Computed values

PbGe2Br6 in R-3m | r2SCAN+rVV10+SOC | calculated widest band gap in the vicinity of the Fermi level: 2.304 eV | calculated HOMO-LUMO energy gap ΔEHL: 2.304 eV